According to r²SCAN, the Si dangling bond backed by Si_2O, with added OH, in the interface region of SiO₂ on a Si(001) substrate (1.3 Å deep in Si, measured from interface 1) (remark: one site in one model; the site was built around H, so may be tight; a lower structure may be missing; its depth differs with its charge; not checked against measurements) has a passivation reaction energy (negative if exothermic) exchanging atoms with O2 molecules and H2 molecules (Fermi level at mid-gap of Si) of -4.80 eV and a passivation reaction energy (negative if exothermic) from H2O, releasing 1/2 H2 (Fermi level at mid-gap of Si) of -2.31 eV. At the r²SCAN level, an As dangling bond (backed by two Ga and one In) with added OH near the interface of Al2O3 on In0.5Ga0.5As(110) (1.0 Å into the In0.5Ga0.5As from interface 2, the lower (110) face of In0.5Ga0.5As against Al2O3) (remark: one site in one model; the site was built around H, so may be tight; a lower structure may be missing; the passivant also bonds to other atoms; not checked against measurements) shows a passivation reaction energy (negative if exothermic) exchanging atoms with O2 molecules and H2 molecules (Fermi level at mid-gap of In0.5Ga0.5As) of -1.70 eV and a passivation reaction energy (negative if exothermic) from H2O, releasing 1/2 H2 (Fermi level at mid-gap of In0.5Ga0.5As) of 0.79 eV.